formula	case	method	remark	infrared intensity (per cell, field normal to the surface) [km/mol]
α-cristobalite SiO2(101) with a single-silanol density of 4.9 nm⁻²	band of the rock of CH3 bonded to O (6 modes per cell) at the reacting site before the step O-Hf(OMe)3* + H2O → O-Hf(OH)(OMe)2* + MeOH (earlier: Hf(OMe)4 monomer binds at O-H and loses OMe as MeOH), lateral cell size 1.6 nm²	r2SCAN+rVV10	not checked against measurements	7.3